Simulation summary

Tl3La5 in C2/c, Tl_i^0 center, 32-atom simulation cell by r²SCAN → DOS within ~0.4 eV of EF 0.908 states/eV per atom
ScHf2Cu9 in C2/m, Au substituting for Cu (site 3 of 3), 1 in 27 by GGA-PBEsol → DOS within ~0.4 eV of EF 0.806 states/eV per atom
Y4AlS3 in Cmmm, Cd substituting for Al, 1 in 4 by LDA → DOS within ~0.4 eV of EF 0.401 states/eV per atom
PdCoNiAuIn6 in Pm by GGA-PBEsol → DOS within ~0.4 eV of EF 0.380 states/eV per atom, ΔE_mix vs. Pm PdNi2AuIn6 and Pm PdCo2AuIn6 -2.851 meV per atom
Zr6Hf3N in Cmc21, C_N center, 1 out of 4 by r2SCAN+SOC → DOS within ~0.4 eV of EF 0.751 states/eV per atom
Sn3Pt2MgSr2 in Cm, Bi_Sn center (site 3 of 3), 1 out of 12 by GGA-PBEsol → DOS within ~0.4 eV of EF 0.386 states/eV per atom
IrTaSi in Pnma by optB88-vdW → DOS within ~0.4 eV of EF 0.320 states/eV per atom
WSi2C3 in P3m1, Sn_C center (next to 1 Si and 3 W), 8.33% Sn-doped by r²SCAN (remark: doubtful: the cells may differ in a second way, such as a distortion that only some of them made, so their differences needn't come from the stated change) → DOS within ~0.4 eV of EF 0.206 states/eV per atom
IrHfSr2O6 in C2/m, Sr_i^0 center, 30-atom simulation cell by r2SCAN+rVV10 → DOS within ~0.4 eV of EF 0.267 states/eV per atom, spin polarization near the Fermi level -28.55 %, total magnetic moment per cell 0.990 μ_B, maximum local spin moment 0.260 μ_B
Sr5As3 in P63/mcm by SOGGA → DOS within ~0.4 eV of EF 0.280 states/eV per atom
GaNi4Sc in Cmmm, Ga_Sc^0 center, 36-atom simulation cell by HSE → DOS within ~0.4 eV of EF 0.413 states/eV per atom
Pt5SSe5Te4 in P3m1, Bi_Se center (site 2 of 5), 1 out of 15 by rVV10 → DOS within ~0.4 eV of EF 0.353 states/eV per atom
WTa2 in C2/m, Mo_W center, 1 out of 12 by HSE12s → DOS within ~0.4 eV of EF 0.821 states/eV per atom
TlFe2S2 in I4/mmm, S_Tl^0 center, 25-atom simulation cell by TM → DOS within ~0.4 eV of EF 0.457 states/eV per atom
CuCoMgO4 in Imma, V_O^0 center (4-fold site), 28-atom simulation cell by GGA-PBEsol (remark: doubtful: the moment doesn't fit the electron count, so bands are partly filled on this k-mesh) → DOS within ~0.4 eV of EF 0.566 states/eV per atom, spin polarization near the Fermi level -12.69 %, total magnetic moment per cell 4.984 μ_B, maximum local spin moment 1.405 μ_B
Sc3Si in Pnma by LDA (VWN) → DOS within ~0.4 eV of EF 1.339 states/eV per atom
Pd3Zr in I4/mmm, Zr_Pd^0 center (site 2 of 2), 32-atom simulation cell by GGA-PBEsol → DOS within ~0.4 eV of EF 0.443 states/eV per atom
Sn2SiGe3 in Pmm2, N_Ge center (next to 2 Ge and 2 Si), 1 out of 12 by r²SCAN → DOS within ~0.4 eV of EF 0.185 states/eV per atom
Ir3Rh in Fmmm by HSE → DOS within ~0.4 eV of EF 0.762 states/eV per atom
AuPt9V2 in P4/mmm by r²SCAN → DOS within ~0.4 eV of EF 0.887 states/eV per atom, spin polarization near the Fermi level 29.36 %, maximum local spin moment 1.372 μ_B
HgSb2 in P-3m1, neutral N interstitial, 27-atom cell by BEEF-vdW → DOS within ~0.4 eV of EF 0.311 states/eV per atom
Rh2PdSb in I4/mmm, neutral Sb vacancy, 32-atom cell by AM05 → DOS within ~0.4 eV of EF 1.125 states/eV per atom
WP2 in C2/m, S substituting for P (8-fold site), 1 in 24 by r²SCAN → DOS within ~0.4 eV of EF 0.298 states/eV per atom
In3Pd4MgBa2 in C222, La_Ba center, 1 out of 6 by r2SCAN+SOC → DOS within ~0.4 eV of EF 0.539 states/eV per atom
Pd5Ti2 in P-1, V_Pd^0 center (next to 9 Pd and 3 Ti), 28-atom simulation cell by r²SCAN → DOS within ~0.4 eV of EF 0.690 states/eV per atom
Al2In3N4As in Cm by HSE → DOS within ~0.4 eV of EF 0.049 states/eV per atom
Pd3Au3Ag3In4Sn2 in R3 by GGA-PBEsol → DOS within ~0.4 eV of EF 0.322 states/eV per atom
InBaP in P4/nmm, In_Ba^0 center, 24-atom simulation cell by LDA (remark: doubtful: the average over energy may be far from the value at the Fermi level itself, and can even change the other way) → DOS within ~0.4 eV of EF 0.321 states/eV per atom
Pd5Co4Fe in Pmmm by r²SCAN → DOS within ~0.4 eV of EF 0.804 states/eV per atom, spin polarization near the Fermi level -67.27 %, maximum local spin moment 3.199 μ_B
Zr3N2 in R3m by HSE12s → DOS within ~0.4 eV of EF 0.550 states/eV per atom
Zr4Bi3 in I-43d, neutral Zr vacancy, 28-atom cell by HSE12s → DOS within ~0.4 eV of EF 0.639 states/eV per atom
Al5MoTi2 in P4/mmm, V_Mo^0 center, 32-atom simulation cell by HISS → DOS within ~0.4 eV of EF 0.305 states/eV per atom